Calculated properties

Q: What does MACE-MPA-0 (machine-learned potential) give for ordered Hf₀.₂₅Zr₀.₇₅S₂ (space group Pm, No. 6)?
A: The Voigt–Reuss–Hill shear modulus is 33.74 GPa, the aggregate Young's modulus Y (VRH) is 87.54 GPa, the ν_VRH is 0.297, the polycrystalline longitudinal elastic wave velocity v_l is 4.982 km/s, the shear sound speed (polycrystalline) is 2.676 km/s and the Debye temperature Θ_D from the average sound velocity is 323.4 K.

Q: What does LDA give for CsMgF3 (space group Pm-3m)?
A: The Voigt–Reuss–Hill shear modulus is 50.96 GPa, the aggregate Young's modulus Y (VRH) is 128.6 GPa, the elastic constant C11 is 145.9 GPa, the elastic constant C12 is 61.99 GPa and the elastic constant C44 is 58.03 GPa.

Q: What does PBEsol give for Ge₂N₂O (space group Cmc2₁, No. 36)?
A: The Voigt–Reuss–Hill shear modulus is 59.86 GPa, the aggregate Young's modulus Y (VRH) is 143.1 GPa, the ν_VRH is 0.195, the polycrystalline longitudinal elastic wave velocity v_l is 5.902 km/s and the shear sound speed (polycrystalline) is 3.633 km/s.

Q: What does PET-MAD-S 1.6 (machine-learned potential) give for perite (PbBiO₂Cl)?
A: The Voigt–Reuss–Hill shear modulus is 21.39 GPa and the aggregate Young's modulus Y (VRH) is 55.55 GPa.

Q: What does PET-MAD-S 1.6 (machine-learned potential) give for lead cadmium sulfide (Pb₃CdS₄) (space group R3̄m, No. 166)?
A: The Voigt–Reuss–Hill shear modulus is 22.80 GPa, the aggregate Young's modulus Y (VRH) is 60.80 GPa, the elastic constant C11 is 84.20 GPa, the elastic constant C12 is 48.74 GPa, the elastic constant C13 is 47.87 GPa and the elastic constant C33 is 89.76 GPa.

Task: estimate the r2SCAN result for the Cd-Al compound CdAl₃ (space group P6̄m2, No. 187).
Answer: Voigt–Reuss–Hill shear modulus 27.52 GPa, aggregate Young's modulus Y (VRH) 73.86 GPa, elastic constant C11 113.9 GPa, elastic constant C12 60.70 GPa, elastic constant C13 60.83 GPa and elastic constant C33 107.9 GPa

Task: estimate the PBE result for Rb₂Na₂PBr (space group P4mm, No. 99).
Answer: Voigt–Reuss–Hill shear modulus 7.26 GPa, aggregate Young's modulus Y (VRH) 18.64 GPa, elastic constant C11 32.18 GPa, elastic constant C12 1.95 GPa and elastic constant C13 10.60 GPa

Q: What does SevenNet-0 (machine-learned potential) give for the Fe-Pt-Ni compound FePtNi₆ (space group P4/mmm, No. 123)?
A: The Voigt–Reuss–Hill shear modulus is 57.38 GPa, the aggregate Young's modulus Y (VRH) is 157.8 GPa, the elastic constant C11 is 254.7 GPa, the elastic constant C12 is 193.1 GPa, the elastic constant C13 is 191.9 GPa and the elastic constant C33 is 239.9 GPa.

Task: estimate the EAM (force field) result for ordered W₀.₃₇₅Mo₀.₆₂₅ (space group C2/m, No. 12).
Answer: Voigt–Reuss–Hill shear modulus 136.4 GPa and aggregate Young's modulus Y (VRH) 354.0 GPa

Task: estimate the PET-MAD-S 1.6 (machine-learned potential) result for Sn₂GeSeTe₂ (space group P3̄m1, No. 164).
Answer: Voigt–Reuss–Hill shear modulus 26.00 GPa, aggregate Young's modulus Y (VRH) 64.93 GPa, elastic constant C11 77.63 GPa, elastic constant C12 19.90 GPa, elastic constant C13 32.38 GPa and elastic constant C33 62.84 GPa

Task: estimate the PET-MAD-S 1.6 (machine-learned potential) result for PbGe7 (space group Amm2).
Answer: Voigt–Reuss–Hill shear modulus 28.04 GPa, aggregate Young's modulus Y (VRH) 71.77 GPa, ν_VRH 0.280, polycrystalline longitudinal elastic wave velocity v_l 3.957 km/s, shear sound speed (polycrystalline) 2.187 km/s and Debye temperature Θ_D from the average sound velocity 247.0 K

Q: What does SevenNet-0 (machine-learned potential) give for the Fe-Pt-Ni compound Fe₂PtNi (space group Pmmm, No. 47)?
A: The Voigt–Reuss–Hill shear modulus is 61.36 GPa, the aggregate Young's modulus Y (VRH) is 159.2 GPa, the ν_VRH is 0.297, the polycrystalline longitudinal elastic wave velocity v_l is 4.149 km/s, the shear sound speed (polycrystalline) is 2.228 km/s and the Debye temperature Θ_D from the average sound velocity is 321.1 K.

Q: What does PBEsol give for Zr₂SiN₃ (space group P3̄m1, No. 164)?
A: The Voigt–Reuss–Hill shear modulus is 126.9 GPa, the aggregate Young's modulus Y (VRH) is 324.2 GPa, the elastic constant C11 is 369.4 GPa, the elastic constant C12 is 152.9 GPa, the elastic constant C13 is 180.9 GPa and the elastic constant C33 is 434.0 GPa.

Task: estimate the PET-OMat-S (machine-learned potential) result for cobalt nickel boride (CoNiB₂) (space group Pmn2₁, No. 31).
Answer: Voigt–Reuss–Hill shear modulus 121.8 GPa, aggregate Young's modulus Y (VRH) 318.6 GPa, ν_VRH 0.308, polycrystalline longitudinal elastic wave velocity v_l 7.737 km/s, shear sound speed (polycrystalline) 4.076 km/s and Debye temperature Θ_D from the average sound velocity 681.7 K

Q: What does MACE-MPA-0 (machine-learned potential) give for Heusler Co₂FeSi?
A: The Voigt–Reuss–Hill shear modulus is 82.98 GPa, the aggregate Young's modulus Y (VRH) is 222.5 GPa, the elastic constant C11 is 276.4 GPa, the elastic constant C12 is 210.9 GPa, the elastic constant C44 is 151.7 GPa and the ν_VRH is 0.341.

Task: estimate the optB86b-vdW result for zinc-blende ScN (space group F-43m).
Answer: Voigt–Reuss–Hill shear modulus 43.40 GPa, aggregate Young's modulus Y (VRH) 118.5 GPa, elastic constant C11 175.0 GPa, elastic constant C12 131.8 GPa and elastic constant C44 68.95 GPa